{"formula": "low-density amorphous structure of InGaZnO4 at 4.75 grams per cubic centimetre", "case": "Ga atom (neighbours O at 1.90, 1.91, 1.95, 2.06 and 2.15 Å; nearest metal In at 3.11 Å; 2.55 Å from the defect) at interstitial H (charge +1; as a hydroxyl; nearest metals Zn at 2.5 Å, Ga at 2.6 Å, Zn at 2.6 Å, In at 2.6 Å and In at 2.8 Å)", "xc": "r2SCAN ΔSCF", "remark": "not checked against measurements; a learned potential made the glass; without the cell's charged background, about 0.2 eV higher per unit of positive charge", "ΔBE(Ga 2p) relative to the Ga mean in the defect-free film [eV]": 0.74}
{"formula": "β-Ga2O3", "sg": "C2/m", "case": "C_O-C_O pair, charge +2, on the O site with 3 Ga at 1.84 to 1.94 Å, atom: Ga with 3 O at 1.80 to 1.85 Å and 1 C at 2.01 Å, 2.0 Å from the defect", "xc": "PBEsol ΔSCF on r2SCAN geometries", "remark": "such values missed their lab check, which had only other elements", "Ga 2p BE shift referenced to the same crystallographic site in the pristine host [eV]": 0.95, "Ga 2p core-level binding energy shift relative to the average over Ga sites in the perfect crystal [eV]": 1.02}